Ti₆BGaSi (space group #174); GGA-PBE; energy relative to the composition-weighted average of Ti₆BSi₂ and Ti₆BGa₂ in their P-62m forms: 0.372 meV atom⁻¹